Within r2SCAN, RuIrZnGa (F-43m) is found to have an interband ε2 (3 eV) of 11 and an interband ε2 (5 eV) of 5.7. the strontium bismuth oxide Sr10Bi4O3 (#139) was studied in r²SCAN+rVV10, where its interband ε2 (3 eV) equals 9.6 and its interband ε2 (5 eV) equals 6.2. α-tetragonal elemental boron was studied in r2SCAN, where its interband ε2 (3 eV) equals 4.8 and its interband ε2 (5 eV) equals 2.8. Within r2SCAN, Ag2Au3Ga2 (C2/m) is found to have an interband ε2 (3 eV) of 7.2 and an interband ε2 (5 eV) of 4.5. Within r2SCAN, intermetallic LaNiCu2Al4 (#166) is found to have an interband ε2 (3 eV) of 13 and an interband ε2 (5 eV) of 7.4. the strontium nickel copper phosphide Sr3Ni2Cu2P4 (#164) was studied in r2SCAN, where its interband ε2 (0.5 eV) equals 26, its interband ε2 (0.75 eV) equals 11, its interband ε2 (1 eV) equals 9.6, its interband ε2 (1.25 eV) equals 6.5, its interband ε2 (1.5 eV) equals 13 and its interband ε2 (2 eV) equals 7.8. Within r2SCAN, intermetallic Ta4Cu3 (#191) is found to have an interband ε2 (3 eV) of 15 and an interband ε2 (5 eV) of 10. CmCu2P2 (#164) was studied in r2SCAN, where its interband ε2 (3 eV) equals 10 and its interband ε2 (5 eV) equals 9.1. Within r²SCAN+rVV10, the calcium lanthanum yttrium telluride CaLaY2Te4 (#10) is found to have an interband ε2 (3 eV) of 2.1 and an interband ε2 (5 eV) of 10. Sb3Se4 (#12) was studied in r²SCAN+rVV10, where its interband ε2 (0.5 eV) equals 7.1, its interband ε2 (0.75 eV) equals 14, its interband ε2 (1 eV) equals 23, its interband ε2 (1.25 eV) equals 20, its interband ε2 (1.5 eV) equals 18 and its interband ε2 (2 eV) equals 24. Sc3Ni2Au (P4/mmm) was studied in r2SCAN, where its interband ε2 (0.5 eV) equals 28, its interband ε2 (0.75 eV) equals 19, its interband ε2 (1 eV) equals 10, its interband ε2 (1.25 eV) equals 7.6, its interband ε2 (1.5 eV) equals 5.5 and its interband ε2 (2 eV) equals 5.9. Within r2SCAN, intermetallic ZrNiCuIn (#216) is found to have an interband ε2 (0.5 eV) of 5.6, an interband ε2 (0.75 eV) of 43, an interband ε2 (1 eV) of 38, an interband ε2 (1.25 eV) of 28, an interband ε2 (1.5 eV) of 22 and an interband ε2 (2 eV) of 13. Within r2SCAN, Y6Mg23 (Fm-3m) is found to have an interband ε2 (3 eV) of 8.2 and an interband ε2 (5 eV) of 2.6. Within r2SCAN, Ca2Ag2Au15 (R-3m) is found to have an interband ε2 (3 eV) of 7.7 and an interband ε2 (5 eV) of 4.9. Within r2SCAN, Y4GeSiS2 (I-4m2) is found to have an interband ε2 (3 eV) of 8.8 and an interband ε2 (5 eV) of 7.4. Cu4Sb (I4/m) was studied in r2SCAN, where its interband ε2 (3 eV) equals 11 and its interband ε2 (5 eV) equals 8.0. YAu2Zn3 (P6/mmm) was studied in r2SCAN, where its interband ε2 (0.5 eV) equals 135, its interband ε2 (0.75 eV) equals 79, its interband ε2 (1 eV) equals 38, its interband ε2 (1.25 eV) equals 20, its interband ε2 (1.5 eV) equals 15 and its interband ε2 (2 eV) equals 7.8. intermetallic ZrNb5 (#65) was studied in r2SCAN, where its interband ε2 (0.5 eV) equals 121, its interband ε2 (0.75 eV) equals 60, its interband ε2 (1 eV) equals 31, its interband ε2 (1.25 eV) equals 22, its interband ε2 (1.5 eV) equals 18 and its interband ε2 (2 eV) equals 14. the scandium hafnium tin carbide ScHf3Sn2C2 (#156) was studied in r2SCAN, where its interband ε2 (0.5 eV) equals 39, its interband ε2 (0.75 eV) equals 32, its interband ε2 (1 eV) equals 26, its interband ε2 (1.25 eV) equals 21, its interband ε2 (1.5 eV) equals 17 and its interband ε2 (2 eV) equals 16. Within r2SCAN, intermetallic SrMgPd (#189) is found to have an interband ε2 (0.5 eV) of 41, an interband ε2 (0.75 eV) of 60, an interband ε2 (1 eV) of 41, an interband ε2 (1.25 eV) of 37, an interband ε2 (1.5 eV) of 18 and an interband ε2 (2 eV) of 6.9. Within r2SCAN, ZrS (P63/mmc) is found to have an interband ε2 (3 eV) of 8.6 and an interband ε2 (5 eV) of 6.1. LaPdCuAl (R3m) was studied in r2SCAN, where its interband ε2 (0.5 eV) equals 67, its interband ε2 (0.75 eV) equals 32, its interband ε2 (1 eV) equals 19, its interband ε2 (1.25 eV) equals 24, its interband ε2 (1.5 eV) equals 20 and its interband ε2 (2 eV) equals 9.6. Within r2SCAN, intermetallic Y3ZrAl8 (#160) is found to have an interband ε2 (0.5 eV) of 39, an interband ε2 (0.75 eV) of 35, an interband ε2 (1 eV) of 30, an interband ε2 (1.25 eV) of 28, an interband ε2 (1.5 eV) of 35 and an interband ε2 (2 eV) of 36. Y5SbAs4 (I4/m) was studied in r²SCAN+rVV10, where its interband ε2 (0.5 eV) equals 1.5, its interband ε2 (0.75 eV) equals 1.1, its interband ε2 (1 eV) equals 6.1, its interband ε2 (1.25 eV) equals 11, its interband ε2 (1.5 eV) equals 13 and its interband ε2 (2 eV) equals 10. Ba4N12Te (#148) was studied in r2SCAN, where its interband ε2 (0.5 eV) equals 25, its interband ε2 (0.75 eV) equals 16, its interband ε2 (1 eV) equals 11, its interband ε2 (1.25 eV) equals 7.0, its interband ε2 (1.5 eV) equals 4.2 and its interband ε2 (2 eV) equals 3.9. LaMg6In4 (P-6m2) was studied in r2SCAN, where its interband ε2 (0.5 eV) equals 82, its interband ε2 (0.75 eV) equals 55, its interband ε2 (1 eV) equals 59, its interband ε2 (1.25 eV) equals 48, its interband ε2 (1.5 eV) equals 40 and its interband ε2 (2 eV) equals 25. Within r²SCAN+rVV10, the thallium tin telluride Tl2Sn3Te4 (#12) is found to have an interband ε2 (3 eV) of 19 and an interband ε2 (5 eV) of 3.8. TaAl3 (tantalum trialuminide) (#59) was studied in r2SCAN, where its interband ε2 (3 eV) equals 25 and its interband ε2 (5 eV) equals 15. A15 triniobium germanide was studied in r2SCAN, where its interband ε2 (3 eV) equals 21 and its interband ε2 (5 eV) equals 11. intermetallic LaGa2Al2 (#139) was studied in r2SCAN, where its interband ε2 (3 eV) equals 22 and its interband ε2 (5 eV) equals 8.3. Within r2SCAN, intermetallic La2Pd15Ag2 (#166) is found to have an interband ε2 (3 eV) of 13 and an interband ε2 (5 eV) of 5.7. Within r2SCAN, SrPd2ZnAl (I-4m2) is found to have an interband ε2 (0.5 eV) of 57, an interband ε2 (0.75 eV) of 36, an interband ε2 (1 eV) of 31, an interband ε2 (1.25 eV) of 30, an interband ε2 (1.5 eV) of 21 and an interband ε2 (2 eV) of 9.0.